Computed values

Compound; Space group; Case; Theory; Remark; Result
beta-Pd3Mg; -; -; hybrid DFT (HSE06); "not checked against measurements; this method has a lower state, which isn't used"; "ballistic conductance per unit area across the (001) plane 0.774 ×10¹⁵ S/m²; ballistic conductance per unit area across the (110) plane 0.827 ×10¹⁵ S/m²; ballistic conductance per unit area across the (111) plane 0.824 ×10¹⁵ S/m²; direction-averaged specific Sharvin conductance 0.811 ×10¹⁵ S/m²"
B11 AuTi; -; r2SCAN structure; LAK; -; "ballistic conductance per unit area across the (001) plane 0.339 ×10¹⁵ S/m²; ballistic conductance per unit area across the (100) plane 0.635 ×10¹⁵ S/m²; ballistic conductance per unit area across the (110) plane 0.591 ×10¹⁵ S/m²; ballistic conductance per unit area across the (101) plane 0.580 ×10¹⁵ S/m²; ballistic conductance per unit area across the (111) plane 0.565 ×10¹⁵ S/m²"
B2 OsTi; No. 221; r2SCAN structure; r2SCAN+SOC; -; "ballistic conductance per unit area across the (001) plane 0.317 ×10¹⁵ S/m²; ballistic conductance per unit area across the (110) plane 0.310 ×10¹⁵ S/m²; ballistic conductance per unit area across the (111) plane 0.309 ×10¹⁵ S/m²"
TaRuP; Pnma; r2SCAN structure, axes b < a < c; r2SCAN+SOC; -; "ballistic conductance per unit area across the (001) plane 0.126 ×10¹⁵ S/m²; ballistic conductance per unit area across the (100) plane 0.190 ×10¹⁵ S/m²; ballistic conductance per unit area across the (010) plane 0.198 ×10¹⁵ S/m²; ballistic conductance per unit area across the (110) plane 0.200 ×10¹⁵ S/m²; ballistic conductance per unit area across the (101) plane 0.172 ×10¹⁵ S/m²; ballistic conductance per unit area across the (011) plane 0.189 ×10¹⁵ S/m²"